Calculated properties

At the r²SCAN+SOC level, La substituting for Y in YCuP (I41md) (1 in 10) shows a density of states within about 0.4 eV of the Fermi energy of 0.394 states/eV per atom.